DFT results

Ba3Cd3SbAs2H3 [R3] by PET-OMAD-S (machine-learned potential) → shear modulus (Hill average) 23.98 GPa, Young's modulus (Hill average) 59.95 GPa, elastic constant C11 93.55 GPa, elastic constant C12 33.56 GPa, elastic constant C13 23.96 GPa, elastic constant C33 42.08 GPa